Simulation summary

crystal; system; functional; number of HOH···solute hydrogen bonds from the outer waters
aqueous-phase [Zn(C2H6O7P2)(H2O)4]; "octahedral, singlet, ligand bound by 2 phosphoryl O, protonated at alcohol O and phosphoryl O ×2; ligand, in any protonation state: 1-hydroxyethane-1,1-diphosphonate"; B3LYP-D4/C-PCM with 12 explicit outer waters; 6